At the HSEsol level, PbSnBr2I2 (#160) shows a calculated direct band gap of 2.732 eV.

According to DFT (PBEsol), Pb2TiSnO6 (#225) has a mean atomic volume of 12.8 Å^3/atom.